First-principles data

With rigid-ion Morse (force field), we obtain for Mg3ZnO4 in P4/nmm (biaxially strained by -0.75% in the (001) plane) a volume of 9.3 Å³ per atom.